Relaxed structures from a DFT study of Mn on Ga's site at the Ga core of the perfect 60° dislocation in GaAs (F-43m)

They can include metastable forms and reference structures, such as a clean host or a free molecule. Learned potentials proposed many of the starting structures, and made any amorphous part.

The defect in the dipole's cell (As288Ga287Mn, charge -1, net moment 5 μB), relaxed in r2SCAN:
576
Lattice="18.9511 -19.7375 -0.8986 22.6495 19.7375 0.508 0 0 16.0337" pbc="T T T"
As 24.817 -0.435 -0.239
As 23.001 -3.707 0.002
Ga 18.336 -2.883 -0.003
Ga 25.311 -2.883 0.037
Ga 23.181 -6.169 0.144
As 16.1 -3.756 0.085
As 20.644 -16.861 0.211
Ga 23.024 -16.024 0.207
As 23.191 -13.558 0.237
As 25.612 -10.269 0.233
Ga 20.927 -9.454 0.223
As 20.874 -6.994 0.163
As 27.969 -6.901 0.217
Ga 16.269 -6.197 0.223
As 30.374 -3.432 0.202
Ga 16.116 -16.042 0.269
As 16.273 -13.587 0.327
Ga 25.556 -12.759 0.252
Ga 18.577 -12.744 0.266
As 18.623 -10.289 0.267
Ga 27.958 -9.417 0.274
Ga 30.32 -5.956 0.268
Ga 14.07 -9.483 0.387
As 14.013 -7.061 0.39
Ga 11.647 -3.021 0.415
As 11.14 -0.647 0.382
As 11.786 -10.291 0.512
Ga 32.856 -2.771 0.472
Ga 9.476 -6.371 0.622
As 7.163 -7.051 0.726
As 9.472 -3.988 0.745
As 40.423 -0.438 0.665
As 33.484 -0.337 0.737
Ga 35.889 0.433 0.697
As 36.455 2.858 0.838
Ga 5.17 -2.857 0.877
Ga 1.193 0.441 1.048
Ga 32.14 3.966 1.009
Ga 34.445 7.04 0.962
As 5.706 -0.44 1.074
Ga 8.131 0.331 1.069
As 8.822 2.744 1.139
As 29.906 3.114 1.137
As 32.133 6.356 1.061
Ga 27.561 7.075 1.241
Ga 29.815 10.279 1.165
Ga 11.359 3.454 1.266
As 11.316 6.005 1.252
Ga 13.654 6.925 1.328
As 13.66 9.444 1.279
As 27.523 9.496 1.258
Ga 25.332 13.588 1.341
Ga 25.439 3.749 1.411
As 18.407 6.149 1.408
As 25.31 6.194 1.353
Ga 20.712 6.98 1.403
As 20.671 9.442 1.377
Ga 16.004 10.272 1.35
Ga 22.974 10.281 1.351
As 23.029 12.738 1.381
As 16.068 12.758 1.357
Ga 18.425 13.556 1.398
As 25.504 16.04 1.421
As 14.447 -0.545 1.546
As 16.254 2.832 1.463
As 23.207 2.858 1.501
Ga 18.557 3.683 1.491
As 18.624 16.019 1.46
Ga 20.994 16.861 1.467
As 21.362 -0.443 1.748
As 28.209 -0.34 1.733
Ga 16.677 0.383 1.668
Ga 23.622 0.416 1.725
As 19.516 -3.719 2.024
Ga 21.793 -2.886 1.984
As 26.589 -3.628 2.052
Ga 14.934 -2.932 2.072
Ga 30.21 0.891 2.061
Ga 19.532 -16.026 2.223
Ga 22.037 -12.736 2.241
As 22.091 -10.273 2.229
Ga 24.421 -9.451 2.225
As 17.421 -7.017 2.228
As 24.388 -6.982 2.162
Ga 19.699 -6.174 2.159
Ga 26.702 -6.091 2.183
Mn 28.987 -2.747 2.198
As 17.196 -16.888 2.26
As 19.708 -13.568 2.263
Ga 15.177 -12.737 2.346
As 29.122 -10.31 2.295
Ga 17.483 -9.464 2.277
As 31.481 -6.882 2.313
As 15.198 -10.301 2.375
Ga 12.872 -6.268 2.412
As 12.751 -3.855 2.398
Ga 10.64 -9.524 2.539
Ga 33.855 -6.117 2.456
As 34.011 -3.634 2.507
As 10.615 -7.125 2.598
Ga 36.439 -2.871 2.569
As 36.961 -0.437 2.687
Ga 39.341 0.415 2.678
Ga 6.075 -6.208 2.754
Ga 8.461 -3.095 2.791
Ga 32.525 0.706 2.781
As 6.159 -3.777 2.855
Ga 35.451 3.775 2.863
As 35.536 6.201 2.944
As 2.268 -0.415 3.047
As 33.162 3.063 2.979
As 9.046 -0.728 3.094
Ga 4.646 0.437 3.076
As 5.204 2.864 3.107
Ga 7.653 3.624 3.138
Ga 30.995 7.112 3.088
As 30.965 9.514 3.146
Ga 28.757 3.899 3.159
As 7.762 6.115 3.162
As 28.717 6.309 3.226
Ga 10.141 6.899 3.234
As 12.669 2.705 3.309
As 24.112 9.458 3.349
Ga 12.492 10.332 3.26
Ga 26.394 10.306 3.279
As 26.427 12.742 3.328
Ga 13.149 0.234 3.428
As 26.585 2.93 3.425
Ga 14.99 3.635 3.424
As 14.88 6.12 3.356
As 21.882 6.158 3.412
Ga 17.208 6.965 3.399
Ga 24.159 7.009 3.362
As 17.181 9.442 3.364
Ga 19.51 10.263 3.381
As 19.574 12.728 3.4
Ga 21.901 13.564 3.395
Ga 24.432 16.889 3.44
As 19.766 2.855 3.521
Ga 22.041 3.701 3.49
As 22.099 16.022 3.461
As 17.899 -0.448 3.72
Ga 20.16 0.407 3.711
Ga 27.033 0.512 3.693
As 24.817 -0.437 3.773
As 22.998 -3.709 4.028
Ga 18.336 -2.883 4.007
Ga 25.308 -2.888 3.992
Ga 23.181 -6.171 4.147
As 16.1 -3.757 4.095
As 20.644 -16.861 4.219
Ga 23.024 -16.024 4.215
As 23.191 -13.557 4.244
As 25.613 -10.269 4.238
Ga 20.927 -9.454 4.231
As 20.874 -6.995 4.172
As 27.973 -6.9 4.206
Ga 16.269 -6.197 4.232
As 30.427 -3.464 4.238
Ga 16.116 -16.042 4.277
As 16.273 -13.587 4.336
Ga 25.557 -12.759 4.26
Ga 18.577 -12.745 4.275
As 18.623 -10.289 4.276
Ga 27.96 -9.416 4.276
Ga 30.336 -5.981 4.311
Ga 14.069 -9.484 4.395
As 14.013 -7.062 4.399
Ga 11.647 -3.021 4.424
As 11.14 -0.646 4.39
As 11.785 -10.293 4.52
Ga 32.877 -2.779 4.54
Ga 9.476 -6.371 4.63
As 7.163 -7.051 4.734
As 40.423 -0.438 4.672
As 33.489 -0.336 4.74
Ga 35.892 0.433 4.701
As 9.472 -3.988 4.753
As 36.455 2.858 4.847
Ga 5.17 -2.857 4.885
Ga 32.135 3.961 5.012
Ga 34.442 7.037 4.969
As 5.706 -0.44 5.082
Ga 8.131 0.331 5.076
Ga 1.193 0.441 5.057
As 8.822 2.744 5.147
As 32.13 6.352 5.068
As 29.897 3.109 5.15
Ga 27.562 7.073 5.248
Ga 29.815 10.279 5.173
Ga 11.358 3.454 5.274
As 11.316 6.005 5.259
Ga 13.654 6.925 5.336
As 13.66 9.444 5.286
As 27.523 9.494 5.266
Ga 25.332 13.589 5.349
Ga 25.441 3.751 5.423
As 18.406 6.149 5.417
As 25.31 6.194 5.364
Ga 20.712 6.98 5.412
As 20.67 9.442 5.386
Ga 16.004 10.271 5.359
Ga 22.973 10.282 5.361
As 23.029 12.738 5.39
As 16.068 12.758 5.364
Ga 18.426 13.556 5.407
As 25.504 16.041 5.428
As 16.253 2.832 5.471
As 23.209 2.858 5.511
Ga 18.556 3.683 5.499
As 18.623 16.02 5.466
Ga 20.994 16.862 5.474
As 14.446 -0.546 5.555
Ga 16.676 0.383 5.677
Ga 23.622 0.416 5.732
As 21.363 -0.442 5.759
As 28.272 -0.378 5.753
As 19.514 -3.719 6.037
Ga 21.789 -2.884 5.999
As 26.621 -3.653 6.054
Ga 14.933 -2.931 6.081
Ga 28.995 -2.798 6.122
Ga 30.257 0.892 6.056
Ga 19.534 -16.024 6.231
Ga 22.04 -12.733 6.249
As 22.096 -10.268 6.237
Ga 24.428 -9.448 6.231
As 17.421 -7.016 6.237
As 24.396 -6.974 6.167
Ga 19.7 -6.173 6.168
Ga 26.728 -6.129 6.187
As 17.198 -16.886 6.268
As 19.71 -13.566 6.271
As 29.121 -10.315 6.301
Ga 17.483 -9.463 6.285
As 31.493 -6.909 6.335
Ga 15.179 -12.734 6.354
As 15.199 -10.299 6.384
Ga 12.871 -6.268 6.421
As 12.75 -3.855 6.407
Ga 10.639 -9.525 6.547
Ga 33.866 -6.131 6.472
As 34.047 -3.648 6.534
As 10.614 -7.126 6.606
Ga 36.464 -2.871 6.587
As 36.966 -0.435 6.693
Ga 39.345 0.417 6.686
Ga 6.075 -6.208 6.763
Ga 8.462 -3.095 6.799
Ga 32.56 0.719 6.785
As 6.16 -3.777 6.863
Ga 35.456 3.781 6.87
As 33.166 3.077 6.987
As 35.538 6.205 6.952
As 9.048 -0.728 7.102
As 2.268 -0.415 7.055
Ga 4.647 0.437 7.085
As 5.204 2.864 7.116
Ga 7.653 3.622 7.146
Ga 30.995 7.11 7.096
Ga 28.758 3.9 7.172
As 7.761 6.113 7.17
As 28.716 6.309 7.235
Ga 10.14 6.896 7.242
As 30.965 9.513 7.154
As 12.668 2.705 7.317
Ga 12.496 10.31 7.278
Ga 26.394 10.305 7.286
As 26.427 12.741 7.336
Ga 13.146 0.234 7.436
As 26.596 2.906 7.425
Ga 14.989 3.634 7.432
As 14.879 6.12 7.364
As 21.883 6.157 7.421
Ga 17.207 6.964 7.407
Ga 24.16 7.009 7.372
As 17.182 9.44 7.372
As 24.113 9.458 7.357
Ga 19.51 10.262 7.39
As 19.575 12.727 7.408
Ga 21.902 13.565 7.404
Ga 24.432 16.889 7.448
As 19.765 2.855 7.529
Ga 22.04 3.7 7.5
As 22.099 16.023 7.468
As 17.899 -0.448 7.729
Ga 20.161 0.408 7.721
Ga 27.054 0.483 7.712
As 24.827 -0.438 7.78
As 23.025 -3.708 8.026
Ga 18.335 -2.883 8.018
Ga 25.339 -2.877 8.018
As 16.099 -3.756 8.105
As 20.644 -16.861 8.227
Ga 23.024 -16.025 8.224
As 25.611 -10.272 8.247
Ga 20.93 -9.452 8.239
As 20.879 -6.992 8.18
As 27.964 -6.919 8.223
Ga 16.269 -6.197 8.241
Ga 23.188 -6.171 8.156
As 30.347 -3.442 8.226
Ga 16.119 -16.04 8.285
As 16.275 -13.585 8.344
As 23.191 -13.558 8.253
Ga 25.556 -12.763 8.269
Ga 18.579 -12.743 8.283
As 18.625 -10.287 8.284
Ga 27.959 -9.435 8.287
Ga 30.312 -5.997 8.297
Ga 14.069 -9.484 8.403
As 14.013 -7.061 8.407
Ga 11.644 -3.021 8.432
As 11.138 -0.646 8.401
As 11.785 -10.292 8.529
Ga 32.882 -2.751 8.517
Ga 9.475 -6.372 8.638
As 7.162 -7.052 8.742
As 40.425 -0.437 8.681
Ga 35.906 0.438 8.71
As 9.47 -3.989 8.761
As 33.497 -0.323 8.75
Ga 5.171 -2.857 8.893
As 36.457 2.863 8.855
Ga 32.136 3.964 9.023
Ga 34.443 7.039 8.978
As 5.708 -0.44 9.091
Ga 8.134 0.33 9.084
Ga 1.195 0.441 9.066
As 32.13 6.354 9.077
As 8.822 2.743 9.155
As 29.898 3.11 9.162
Ga 29.814 10.277 9.181
Ga 11.358 3.452 9.282
As 11.316 6.002 9.268
Ga 13.655 6.918 9.348
Ga 27.561 7.073 9.256
As 13.664 9.434 9.3
As 27.522 9.494 9.274
Ga 25.448 3.734 9.426
As 18.406 6.148 9.424
As 25.313 6.183 9.368
Ga 20.712 6.979 9.42
As 20.671 9.441 9.393
Ga 16.007 10.265 9.37
Ga 22.974 10.283 9.368
As 23.03 12.739 9.397
As 16.074 12.751 9.379
Ga 18.431 13.553 9.418
Ga 25.333 13.589 9.357
As 25.506 16.041 9.436
As 16.252 2.831 9.479
As 23.212 2.855 9.518
Ga 18.555 3.683 9.508
As 18.636 16.017 9.482
Ga 21.003 16.862 9.487
As 14.444 -0.545 9.562
Ga 16.674 0.383 9.684
Ga 23.629 0.413 9.745
As 21.368 -0.444 9.765
As 28.272 -0.365 9.785
As 19.525 -3.717 10.041
Ga 21.805 -2.885 10.003
As 26.611 -3.656 10.082
Ga 14.93 -2.931 10.089
Ga 30.265 0.898 10.077
Ga 19.535 -16.024 10.24
As 22.096 -10.268 10.246
Ga 24.428 -9.45 10.242
As 17.423 -7.015 10.245
As 24.395 -6.975 10.179
Ga 19.703 -6.172 10.176
Ga 26.726 -6.135 10.205
Ga 28.962 -2.777 10.15
As 17.199 -16.886 10.276
As 19.71 -13.565 10.28
Ga 22.041 -12.733 10.258
As 29.121 -10.317 10.313
Ga 17.485 -9.461 10.293
As 31.483 -6.892 10.334
Ga 15.18 -12.733 10.363
As 15.2 -10.298 10.392
Ga 12.871 -6.268 10.429
As 12.748 -3.855 10.416
Ga 33.861 -6.127 10.475
As 34.023 -3.642 10.528
Ga 10.639 -9.524 10.556
As 10.614 -7.126 10.615
Ga 36.456 -2.868 10.588
As 36.968 -0.435 10.704
Ga 39.348 0.418 10.695
Ga 6.075 -6.209 10.771
Ga 8.461 -3.096 10.808
Ga 32.567 0.723 10.8
As 6.159 -3.777 10.872
Ga 35.459 3.783 10.88
As 33.168 3.081 10.997
As 35.539 6.207 10.961
As 9.048 -0.729 11.111
As 2.27 -0.414 11.064
Ga 4.648 0.437 11.093
As 5.204 2.864 11.124
Ga 30.995 7.111 11.105
Ga 7.653 3.622 11.155
Ga 28.757 3.901 11.185
As 7.761 6.113 11.179
As 28.716 6.31 11.243
As 30.964 9.514 11.163
As 12.667 2.704 11.326
Ga 10.141 6.893 11.252
Ga 12.493 10.317 11.28
Ga 26.394 10.306 11.294
As 26.427 12.742 11.344
Ga 13.145 0.233 11.445
As 26.596 2.907 11.438
Ga 14.99 3.631 11.441
As 14.882 6.115 11.374
As 21.883 6.156 11.427
Ga 17.209 6.96 11.416
Ga 24.16 7.007 11.374
As 17.185 9.436 11.382
As 24.113 9.457 11.363
Ga 19.512 10.259 11.399
As 19.579 12.724 11.417
Ga 21.906 13.564 11.412
As 19.765 2.854 11.535
Ga 22.04 3.698 11.507
As 22.107 16.021 11.478
Ga 24.438 16.889 11.457
As 17.898 -0.449 11.734
Ga 20.16 0.406 11.727
Ga 27.052 0.488 11.75
As 24.827 -0.437 11.796
As 23.023 -3.707 12.04
Ga 18.335 -2.883 12.02
As 16.099 -3.756 12.109
Ga 25.337 -2.875 12.052
As 20.644 -16.861 12.236
Ga 23.024 -16.025 12.233
Ga 20.93 -9.452 12.249
As 20.878 -6.992 12.189
As 27.963 -6.917 12.237
Ga 16.269 -6.197 12.248
Ga 23.187 -6.17 12.169
As 30.341 -3.435 12.221
Ga 16.12 -16.04 12.294
As 23.19 -13.558 12.262
Ga 25.556 -12.762 12.278
Ga 18.579 -12.742 12.292
As 18.625 -10.287 12.292
As 25.61 -10.272 12.258
Ga 27.958 -9.434 12.299
Ga 30.309 -5.991 12.307
As 16.275 -13.585 12.353
Ga 14.069 -9.483 12.411
As 14.013 -7.061 12.415
Ga 11.644 -3.021 12.441
As 11.137 -0.646 12.41
As 11.785 -10.292 12.537
Ga 32.88 -2.75 12.526
Ga 9.475 -6.371 12.647
As 40.424 -0.437 12.691
Ga 35.907 0.437 12.721
As 7.163 -7.051 12.751
As 9.47 -3.989 12.77
As 33.498 -0.323 12.763
Ga 5.171 -2.857 12.902
As 36.459 2.863 12.863
Ga 32.135 3.964 13.035
Ga 34.443 7.039 12.987
As 5.708 -0.44 13.099
Ga 8.135 0.33 13.094
Ga 1.194 0.441 13.074
As 32.13 6.355 13.086
As 8.822 2.743 13.164
As 29.899 3.11 13.171
Ga 29.814 10.278 13.19
Ga 11.358 3.452 13.292
As 11.316 6.003 13.278
Ga 27.56 7.076 13.265
As 13.662 9.437 13.303
As 27.522 9.496 13.282
Ga 25.439 3.749 13.429
As 18.407 6.147 13.434
As 25.31 6.193 13.374
Ga 13.655 6.92 13.353
Ga 20.713 6.979 13.428
As 20.672 9.44 13.403
Ga 16.006 10.267 13.375
Ga 22.975 10.28 13.376
As 23.031 12.737 13.407
As 16.072 12.753 13.381
Ga 18.43 13.553 13.423
Ga 25.334 13.588 13.366
As 25.506 16.04 13.446
As 16.254 2.83 13.488
As 23.207 2.856 13.525
Ga 18.557 3.682 13.516
As 18.635 16.017 13.481
Ga 21.002 16.862 13.49
As 14.446 -0.546 13.57
Ga 16.676 0.382 13.692
As 21.36 -0.443 13.77
As 28.263 -0.364 13.813
Ga 23.62 0.414 13.758
As 19.514 -3.719 14.045
Ga 21.789 -2.885 14.008
As 26.618 -3.647 14.105
Ga 14.933 -2.931 14.096
Ga 30.255 0.898 14.093
Ga 19.534 -16.024 14.249
As 24.395 -6.972 14.19
Ga 19.699 -6.173 14.184
Ga 26.726 -6.125 14.222
Ga 28.989 -2.782 14.184
As 17.198 -16.886 14.286
As 19.71 -13.566 14.289
Ga 22.04 -12.733 14.267
As 22.096 -10.268 14.255
As 29.121 -10.313 14.324
Ga 17.483 -9.462 14.301
Ga 24.427 -9.447 14.253
As 17.421 -7.016 14.252
As 31.485 -6.896 14.338
Ga 15.179 -12.734 14.371
As 15.199 -10.299 14.4
Ga 12.872 -6.268 14.437
As 12.751 -3.855 14.423
Ga 33.861 -6.125 14.478
As 34.041 -3.643 14.526
Ga 10.64 -9.524 14.565
As 10.615 -7.125 14.623
Ga 36.46 -2.87 14.589
As 36.964 -0.435 14.715
Ga 39.344 0.417 14.704
Ga 6.075 -6.209 14.78
Ga 8.461 -3.096 14.817
Ga 32.559 0.721 14.812
As 6.159 -3.777 14.881
Ga 35.459 3.782 14.888
As 33.169 3.079 15.006
As 35.539 6.206 14.969
As 9.046 -0.729 15.121
As 2.269 -0.415 15.072
Ga 4.647 0.437 15.101
As 5.204 2.864 15.133
Ga 30.995 7.113 15.115
Ga 7.653 3.622 15.163
Ga 28.757 3.906 15.193
As 7.761 6.114 15.188
As 30.966 9.515 15.171
As 12.669 2.704 15.334
As 28.716 6.315 15.251
Ga 10.141 6.896 15.261
Ga 12.494 10.319 15.284
Ga 26.394 10.305 15.304
As 26.584 2.936 15.437
Ga 14.99 3.634 15.449
As 14.88 6.12 15.382
As 21.882 6.157 15.437
Ga 17.209 6.963 15.424
Ga 24.16 7.008 15.385
As 17.183 9.44 15.389
As 24.113 9.457 15.373
Ga 19.511 10.261 15.406
As 19.576 12.727 15.425
As 26.427 12.741 15.354
Ga 21.903 13.564 15.42
Ga 13.149 0.234 15.454
As 19.766 2.854 15.545
Ga 22.04 3.7 15.515
As 22.1 16.022 15.486
Ga 24.433 16.889 15.466
As 17.898 -0.449 15.744
Ga 20.16 0.406 15.737
Ga 27.028 0.532 15.761
